Computed values

Crystal & Symmetry & Case & Method & Remark & E$_{surf}$ [J/m2] \\
\hline
LaWN$_{3}$ & Pca2$_{1}$, orthorhombic & (114) slab & r2SCAN & may be polar & 1.62 \\
Zr$_{2}$Si & I4/mcm, tetragonal & (312) slab & r2SCAN+rVV10 & - & 2.35 \\
Ba$_{2}$CaB$_{2}$N$_{4}$ & C2/m, monoclinic & (100) slab & r2SCAN+rVV10 & - & 1.18 \\
Ag$_{23}$PbCdO$_{4}$(PO$_{4}$)$_{7}$ & P1, triclinic & ($\bar{1}$11) slab & r2SCAN & - & 0.47 \\